With B3LYP-D4/C-PCM with no outer waters, we obtain for aqueous [Co(C5H8NO2)(H2O)4]⁺ (octahedral, quartet, ligand bound by 1 amine N and 1 carboxyl O; ligand, in any protonation state: L-prolinate) a highest ν_harm of 3831 cm^-1.
Calculations on the aqueous [ZrCl₅(H₂O)]⁻ ion (singlet state, octahedral geometry) with B3LYP-D4/C-PCM with no outer waters yield a highest ν_harm of 3809 cm^-1.
With B3LYP-D4/C-PCM with no outer waters, we obtain for the aqueous [Ni(NO₃)₃(H₂O)₃]⁻ ion (octahedral, triplet, ligand bound by 3 O; ligand, in any protonation state: nitrate) a highest ν_harm of 3795 cm^-1.
With B3LYP-D4/C-PCM with no outer waters, we obtain for the neutral complex [NiF(OH)(H₂O)₄] in water (oct., spin mult. 3) a highest ν_harm of 3832 cm^-1.
With B3LYP-D4/C-PCM with no outer waters, we obtain for C₆H₇N₃O₂²⁻ in aqueous solution (singlet; ligand, in any protonation state: L-histidinate) a highest ν_harm of 3541 cm^-1.
With B3LYP-D4/C-PCM with no outer waters, we obtain for the neutral complex [VO(OH)₂(H₂O)₂] in water (trigonal bipyramidal, doublet) a highest ν_harm of 3812 cm^-1.
With B3LYP-D4/C-PCM with no outer waters, we obtain for the [In(NH₃)₃(H₂O)₃]3+ cation in aqueous media (singlet state, octahedral geometry) a highest ν_harm of 3803 cm^-1.
With B3LYP-D4/C-PCM with no outer waters, we obtain for aqueous [MoO2F2(OH)]⁻ (distorted trigonal bipyramidal, singlet) a highest ν_harm of 3772 cm^-1.
Calculations on the aqueous [Nb(C₆H₅O₇)(OH)₃]⁻ ion (distorted octahedral, singlet, ligand bound by 1 alcohol O and 2 carboxyl O, protonated at carboxyl O; ligand, in any protonation state: citrate) with B3LYP-D4/C-PCM with no outer waters yield a highest ν_harm of 3800 cm^-1.
With B3LYP-D4/C-PCM with no outer waters, we obtain for [In(C₄H₄O₆)(H₂O)₄]+ in aqueous media (octahedral, singlet, ligand bound by 1 alcohol O and 1 carboxyl O, protonated at alcohol O and carboxyl O; ligand, in any protonation state: L-tartrate) a highest ν_harm of 3798 cm^-1.
Calculations on the aqueous [Ge(C₂H₃O₂)(OH)₄]⁻ ion (trigonal bipyramidal, singlet, ligand bound by 1 carboxyl O; ligand, in any protonation state: acetate) with B3LYP-D4/C-PCM with no outer waters yield a highest ν_harm of 3809 cm^-1.
Calculations on aqueous [CdCl2(OH)(H2O)2]⁻ (trigonal bipyramidal, singlet) with B3LYP-D4/C-PCM with no outer waters yield a highest ν_harm of 3831 cm^-1.